At the r²SCAN+SOC level, rhombohedral CdGa4As4Se [R3m] shows a valence spin splitting of 0.00 meV and a conduction spin splitting of 0.00 meV.

At the r²SCAN+SOC level, tetragonal Ca6Al7O16F [I-42d] shows a valence spin splitting of 0.00 meV and a conduction spin splitting of 0.00 meV.

According to r²SCAN+SOC, monoclinic C2H3F2NO [P21/c] has a valence spin splitting of 0.00 meV, a valence spin splitting coefficient α of 0.00 eV Å, a conduction spin splitting of 0.00 meV and a conduction spin splitting coefficient α of 0.00 eV Å.

At the r²SCAN+SOC level, C5H6ClN3 [P21/c] shows a valence spin splitting of 0.00 meV, a valence spin splitting coefficient α of 0.00 eV Å, a conduction spin splitting of 0.00 meV and a conduction spin splitting coefficient α of 0.00 eV Å.

According to r²SCAN+SOC, tetragonal AcCuCl4 [I41/a] has a valence spin splitting of 0.00 meV, a valence spin splitting coefficient α of 0.00 eV Å, a conduction spin splitting of 0.00 meV and a conduction spin splitting coefficient α of 0.00 eV Å.

At the r²SCAN+SOC level, trigonal Ca5Ta4O15 [P-3c1] shows a valence spin splitting of 0.00 meV, a valence spin splitting coefficient α of 0.00 eV Å, a conduction spin splitting of 0.00 meV and a conduction spin splitting coefficient α of 0.00 eV Å.

At the r²SCAN+SOC level, tetragonal AgGa5Te8 [P-42m] shows a valence spin splitting of 0.00 meV, a valence spin splitting coefficient α of 0.28 eV Å, a conduction spin splitting of 25 meV and a conduction spin splitting coefficient α of 0.56 eV Å.

According to r²SCAN+SOC, rhombohedral Sr3Bi2Te2S4 [R-3m] has a valence spin splitting of 0.00 meV, a valence spin splitting coefficient α of 0.00 eV Å, a conduction spin splitting of 0.00 meV and a conduction spin splitting coefficient α of 0.00 eV Å.

According to r²SCAN+SOC, monoclinic AsS2 [C2/m] has a valence spin splitting of 0.00 meV, a valence spin splitting coefficient α of 0.00 eV Å, a conduction spin splitting of 0.00 meV and a conduction spin splitting coefficient α of 0.00 eV Å.

At the r²SCAN+SOC level, monoclinic RbAgSe3 [C2/c] shows a valence spin splitting of 0.00 meV, a valence spin splitting coefficient α of 0.00 eV Å, a conduction spin splitting of 0.00 meV and a conduction spin splitting coefficient α of 0.00 eV Å.

According to r²SCAN+SOC, Cs2TeCl4F2 [I4/mmm] has a valence spin splitting of 0.00 meV, a valence spin splitting coefficient α of 0.00 eV Å, a conduction spin splitting of 0.00 meV and a conduction spin splitting coefficient α of 0.00 eV Å.

At the r²SCAN+SOC level, monoclinic SrZr(PO4)2 [C2/m] shows a valence spin splitting of 0.00 meV, a valence spin splitting coefficient α of 0.00 eV Å, a conduction spin splitting of 0.00 meV and a conduction spin splitting coefficient α of 0.00 eV Å.

At the r²SCAN+SOC level, monoclinic SrPb(CN2)Cl2 [Cm] shows a valence spin splitting of 2 meV, a valence spin splitting coefficient α of 0.15 eV Å, a conduction spin splitting of 180 meV and a conduction spin splitting coefficient α of 0.67 eV Å.

At the r²SCAN+SOC level, Bi3VO7 [P-1] shows a valence spin splitting of 0.00 meV, a valence spin splitting coefficient α of 0.00 eV Å, a conduction spin splitting of 0.00 meV and a conduction spin splitting coefficient α of 0.00 eV Å.

At the r²SCAN+SOC level, beta-selenium dioxide shows a valence spin splitting of 0.00 meV and a conduction spin splitting of 29 meV.

At the r²SCAN+SOC level, monoclinic K2Mo3As4O20 [C2/c] shows a valence spin splitting of 0.00 meV, a valence spin splitting coefficient α of 0.00 eV Å, a conduction spin splitting of 0.00 meV and a conduction spin splitting coefficient α of 0.00 eV Å.

At the r²SCAN+SOC level, orthorhombic LuY7O12 [I212121] shows a valence spin splitting of 29 meV and a conduction spin splitting of 0.00 meV.

At the r²SCAN+SOC level, triclinic C14H18F6N2O2 [P-1] shows a valence spin splitting of 0.00 meV, a valence spin splitting coefficient α of 0.00 eV Å, a conduction spin splitting of 0.00 meV and a conduction spin splitting coefficient α of 0.00 eV Å.

According to r²SCAN+SOC, monoclinic ThVO4Cl [C2/m] has a valence spin splitting of 0.00 meV, a valence spin splitting coefficient α of 0.00 eV Å, a conduction spin splitting of 0.00 meV and a conduction spin splitting coefficient α of 0.00 eV Å.

According to r²SCAN+SOC, Cs3Na2CeBr9 [P-3m1] has a valence spin splitting of 0.00 meV, a valence spin splitting coefficient α of 0.00 eV Å, a conduction spin splitting of 0.00 meV and a conduction spin splitting coefficient α of 0.00 eV Å.

At the r²SCAN+SOC level, post-perovskite calcium stannate shows a valence spin splitting of 0.00 meV, a valence spin splitting coefficient α of 0.00 eV Å, a conduction spin splitting of 0.00 meV and a conduction spin splitting coefficient α of 0.00 eV Å.

According to r²SCAN+SOC, monoclinic C8H14O4 [P21/c] has a valence spin splitting of 0.00 meV, a valence spin splitting coefficient α of 0.00 eV Å, a conduction spin splitting of 0.00 meV and a conduction spin splitting coefficient α of 0.00 eV Å.

At the r²SCAN+SOC level, BaCa3Br8 [R-3m] shows a valence spin splitting of 0.00 meV, a valence spin splitting coefficient α of 0.00 eV Å, a conduction spin splitting of 0.00 meV and a conduction spin splitting coefficient α of 0.00 eV Å.

At the r²SCAN+SOC level, orthorhombic CsSiF5 [Imm2] shows a valence spin splitting of 0.00 meV and a conduction spin splitting of 0.00 meV.

At the r²SCAN+SOC level, triclinic C20H14BrClN2O2 [P-1] shows a valence spin splitting of 0.00 meV, a valence spin splitting coefficient α of 0.00 eV Å, a conduction spin splitting of 0.00 meV and a conduction spin splitting coefficient α of 0.00 eV Å.

According to r²SCAN+SOC, triclinic HgC3NH4Cl2 [P-1] has a valence spin splitting of 0.00 meV, a valence spin splitting coefficient α of 0.00 eV Å, a conduction spin splitting of 0.00 meV and a conduction spin splitting coefficient α of 0.00 eV Å.

At the r²SCAN+SOC level, tetragonal Rb4IBr3 [I4/mmm] shows a valence spin splitting of 0.00 meV, a valence spin splitting coefficient α of 0.00 eV Å, a conduction spin splitting of 0.00 meV and a conduction spin splitting coefficient α of 0.00 eV Å.

At the r²SCAN+SOC level, adamite-type zinc hydroxyphosphate shows a valence spin splitting of 0.00 meV, a valence spin splitting coefficient α of 0.00 eV Å, a conduction spin splitting of 0.00 meV and a conduction spin splitting coefficient α of 0.00 eV Å.

According to r²SCAN+SOC, orthorhombic In2GaBr3 [Immm] has a valence spin splitting of 0.00 meV, a valence spin splitting coefficient α of 0.00 eV Å, a conduction spin splitting of 0.00 meV and a conduction spin splitting coefficient α of 0.00 eV Å.

According to r²SCAN+SOC, monoclinic Ba2Cu2ZrSe5 [C2/m] has a valence spin splitting of 0.00 meV, a valence spin splitting coefficient α of 0.00 eV Å, a conduction spin splitting of 0.00 meV and a conduction spin splitting coefficient α of 0.00 eV Å.

According to r²SCAN+SOC, rhombohedral Na2Zn(CO3)2 [R-3] has a valence spin splitting of 0.00 meV, a valence spin splitting coefficient α of 0.00 eV Å, a conduction spin splitting of 0.00 meV and a conduction spin splitting coefficient α of 0.00 eV Å.

At the r²SCAN+SOC level, SrCdOS [P63mc] shows a valence spin splitting of 0.00 meV and a conduction spin splitting of 0.00 meV.